First-principles data

Formula	Space group	System	Functional	Substitution energy [eV]
Ba8Pd3P	R-3m	As substituting for P, 1 in 4	DFT (PBEsol)	-0.02